Calculated properties

zinc-blende copper(II) oxide by DFT-PBE -> bulk modulus 134 GPa
monoclinic AgW₃ [P2/m], +1% equibiaxial strain in (010) by DFT (r2SCAN) -> density of states within about 0.2 eV of the Fermi level 0.670 states/eV per atom